[MACE-MPA-0 (machine-learned potential)] rhombohedral ZnTiO3 (zinc titanium oxide) [R32]: energy relative to the R-3 order with 25% unlike pairs = 38.29 meV/atom
[SevenNet-l3i5 (machine-learned potential)] rhombohedral CdSnO3 (cadmium tin oxide) [R32], ordered R3 structure with 75% unlike-atom pairs: energy relative to the R-3 order with 25% unlike pairs = 45.51 meV/atom